Computed values

crystal; space group; system; method; result; observed
PbZrSn2O7; P21/m, No. 11; -; MS0; computed lowest direct bandgap 3.048 eV; -
C2H2N2O; Pnma, No. 62; at 3 GPa; B1WC; computed lowest direct bandgap 5.167 eV; -
Ni2ZrSnO6; R3; spins alternating (0001) planes; sX-LDA; "computed lowest direct bandgap 5.189 eV; highest spin moment of any atom 1.805 μB"; -
Y2S3; Fddd, No. 70; -; hybrid DFT (HSE06); "computed lowest direct bandgap 2.808 eV; median optical transition energy E_med 6.841 eV"; Y2S3 (monoclinic, P21/m): band gap 2.58 eV
YSc2InN4; Pmmm; -; GW (G0W0@PBE); computed lowest direct bandgap 1.653 eV; -
CSe2; Pnma, No. 62; -; evGW0@r2SCAN; computed lowest direct bandgap 4.326 eV; -
AtIBr2; Cmc21, No. 36; -; TASK; computed lowest direct bandgap 1.698 eV; -
Kr; P63/mmc, No. 194; at 1 GPa; HSE06+D3; "computed lowest direct bandgap 8.753 eV; orientationally averaged effective hole mass (harmonic average) 1.882 m_0"; Kr (solid, Fm-3m) at ambient pressure: band gap 11.61 eV